Simulation summary

H interstitial near the SiO2–Si(001) interface, 7.1 Å on the Si side of interface 1, coordinated by 2 Si at charge +1 and by 1 Si at charge -1
functional: HSE06
remark: one site in one model; a metastable level; its depth differs with its charge; this method missed its lab check
(0/-1) charge transition level above the Si VBM: 0.67 eV
EC − Et (0/-1, Si): 0.46 eV
thermodynamic transition level ε(0/-1) relative to the valence band maximum of amorphous SiO2: 4.28 eV
thermodynamic transition level (0/-1), energy below the conduction band minimum of amorphous SiO2: 3.19 eV

Si dangling bond back-bonded to two Si atoms and one O atom near the interface of the HfO2/nitrided SiO2/Si(001) stack, in the silicon, 0.4 Å away from interface 1 with SiO2, top (001) face
functional: r2SCAN
remark: one site in one model; one charge is only metastable; the same calculation in HSE06 failed its lab check
(0/-1) charge transition level above the Si VBM: 0.85 eV

near-interface N vacancy in Si3N4/Si(111), 4.2 Å from interface 2 in a-Si3N4, coordinated by 3 Si
functional: r2SCAN
remark: one site in one model; includes a wider rearrangement of the stack; not converged with the cell's size; the same calculation in HSE06 missed its lab check
(+1/0) charge transition level above the Si VBM: 0.40 eV

Si vacancy near the HfO2/Si(001) interface, HfO2/Si(001) interface 1 at the upper face of the Si, 1.7 Å deep in Si, site with Si coordination number 4
functional: HISS
remark: one site in one model; one charge is only metastable; includes a wider rearrangement of the stack; not converged with the cell's size; the same calculation in HSE06 missed its lab check
(+1/0) charge transition level above the Si VBM: 1.81 eV